Hf2InN [R-3m]
functional: PBEsol
K0: 154 GPa

ZnHgSSe [Cc]
functional: MACE-MPA-0 (machine-learned potential)
K0: 52 GPa

Ti3W3Si4 [Amm2]
functional: PET-OMAD-S (machine-learned potential)
K0: 199 GPa

Lu3As2Bi [P-3m1]
functional: MACE-MPA-0 (machine-learned potential)
K0: 69 GPa

vacancy-ordered double perovskite K2RuBr6
functional: SevenNet-l3i5 (machine-learned potential)
K0: 12 GPa

Ta2VCo3 [R-3m]
functional: HSE06
K0: 263 GPa

Sc4Cu3 [R-3m]
functional: SevenNet-l3i5 (machine-learned potential)
K0: 85 GPa

ordered Ba0.75Sr0.25Mg [Im-3m]
functional: HSE06
K0: 17 GPa

RbKO [F-43m]
functional: PET-OMat-S (machine-learned potential)
K0: 26 GPa

ordered Al0.75Ga0.25Se0.5S0.5 [Pm]
functional: PET-OMat-S+D3(BJ) (machine-learned potential)
K0: 31 GPa

Fe6InPb5 [Imm2]
functional: PBEsol
K0: 88 GPa

Ca2MgSe3 [Immm]
functional: MACE-MPA-0 (machine-learned potential)
K0: 51 GPa

In5GaAlAsSb6 [Cm]
functional: PET-MAD-S 1.6 (machine-learned potential)
K0: 46 GPa

ordered WSe1.5Te0.5 [P-6m2]
functional: HSE06+D3(BJ)
K0: 70 GPa

ordered Cd0.5Hg0.5Se0.75Te0.25 [Pm]
functional: PBEsol
K0: 48 GPa

KBC [P63/mmc]
functional: PBEsol
K0: 125 GPa